CrLaTe3 (space group #62) / r2SCAN+rVV10 / slope of Eg versus pressure: -11.7 meV/GPa / calculated volume deformation potential of the band gap aV: 0.71 eV / calculated volume deformation potential of the minimum direct band gap: 0.35 eV / fractional change in magnetic moment per fractional change in volume: 0.54 / bulk modulus (K): 60.6 GPa
CaGeP2 (space group I-42d) / r²SCAN / slope of Eg versus pressure: -71.6 meV/GPa / calculated volume deformation potential of the band gap aV: 3.10 eV / calculated volume deformation potential of the minimum direct band gap: 0.17 eV / bulk modulus (K): 43.3 GPa
AuSc3O6 (space group P-1) / r²SCAN / slope of Eg versus pressure: 20.7 meV/GPa / calculated volume deformation potential of the band gap aV: -3.61 eV / calculated volume deformation potential of the minimum direct band gap: -4.54 eV / bulk modulus (K): 174 GPa
Sc3Cu2CsTe6 (space group #12) / r2SCAN+rVV10 / slope of Eg versus pressure: -96.5 meV/GPa / calculated volume deformation potential of the band gap aV: 3.72 eV / calculated volume deformation potential of the minimum direct band gap: 2.45 eV / bulk modulus (K): 38.6 GPa
BaLaCuO5B (space group #100) / r²SCAN / slope of Eg versus pressure: 5.2 meV/GPa / calculated volume deformation potential of the band gap aV: -0.59 eV / calculated volume deformation potential of the minimum direct band gap: 0.66 eV / fractional change in magnetic moment per fractional change in volume: 0.01 / bulk modulus (K): 114 GPa
SnTlF7 (space group #14) / r²SCAN / slope of Eg versus pressure: 128 meV/GPa / calculated volume deformation potential of the band gap aV: -6.05 eV / bulk modulus (K): 47.4 GPa
Al2AuAgO4 (space group #187) / r²SCAN / slope of Eg versus pressure: 10.2 meV/GPa / calculated volume deformation potential of the band gap aV: -1.86 eV / calculated volume deformation potential of the minimum direct band gap: 2.32 eV / bulk modulus (K): 181 GPa
ZnGaAlTe4 (space group I-4) / r2SCAN+rVV10 / slope of Eg versus pressure: -80.3 meV/GPa / calculated volume deformation potential of the band gap aV: 2.99 eV / bulk modulus (K): 37.2 GPa
C10H3Br2Cl2IN2 (space group #1) / r2SCAN+rVV10 / slope of Eg versus pressure: -133 meV/GPa / calculated volume deformation potential of the band gap aV: 1.41 eV / calculated volume deformation potential of the minimum direct band gap: 1.13 eV / bulk modulus (K): 10.6 GPa
Mo8O23 (space group #13) / r2SCAN+U / slope of Eg versus pressure: -61.6 meV/GPa / calculated volume deformation potential of the band gap aV: 5.26 eV / calculated volume deformation potential of the minimum direct band gap: 5.16 eV / fractional change in magnetic moment per fractional change in volume: 1.82 / bulk modulus (K): 85.4 GPa
Sn7F16 (space group #15) / r2SCAN+rVV10 / slope of Eg versus pressure: -106 meV/GPa / calculated volume deformation potential of the band gap aV: 2.33 eV / calculated volume deformation potential of the minimum direct band gap: 2.37 eV / bulk modulus (K): 21.9 GPa
WInLaO6 (space group #163) / r²SCAN / slope of Eg versus pressure: 6.4 meV/GPa / calculated volume deformation potential of the band gap aV: -0.79 eV / calculated volume deformation potential of the minimum direct band gap: -1.11 eV / bulk modulus (K): 125 GPa
Sn2S3 (space group P21/m) / r2SCAN+rVV10 / slope of Eg versus pressure: -190 meV/GPa / calculated volume deformation potential of the band gap aV: 4.37 eV / calculated volume deformation potential of the minimum direct band gap: 3.59 eV / bulk modulus (K): 23.0 GPa
K-form P4N4Cl8 / r2SCAN+rVV10 / slope of Eg versus pressure: 11.2 meV/GPa / calculated volume deformation potential of the band gap aV: -0.14 eV / calculated volume deformation potential of the minimum direct band gap: -0.31 eV / bulk modulus (K): 12.2 GPa
C9H14CdN3NaO10 (space group #2) / r2SCAN+rVV10 / slope of Eg versus pressure: -30.2 meV/GPa / calculated volume deformation potential of the band gap aV: 0.60 eV / calculated volume deformation potential of the minimum direct band gap: 0.08 eV / bulk modulus (K): 19.9 GPa
BeCs3F5 (space group #140) / r²SCAN / slope of Eg versus pressure: 165 meV/GPa / calculated volume deformation potential of the band gap aV: -4.60 eV / calculated volume deformation potential of the minimum direct band gap: -4.60 eV / bulk modulus (K): 27.8 GPa